compound & case & functional & remark & work function Φ of the uncoated substrate [eV] \\
\hline
adsorbate-free Cu(100) surface & ordered monolayer of the carboxylic acid C3H6O2 (R-COOH → RCOO* + ½ H2, R = ethyl), 3.94 molecules per nm², 1 per cell & optB88-vdW on rev-vdW-DF2 geometries & not checked against measurements; noisy by about 0.05 eV & 4.82 \\
adsorbate-free Mo(110) surface & ordered monolayer of the thiol C6H6S (R-SH → RS* + ½ H2, R = phenyl), 4.77 molecules per nm², 2 per cell & optB88-vdW on rev-vdW-DF2 geometries & not checked against measurements; noisy by about 0.05 eV & 4.85 \\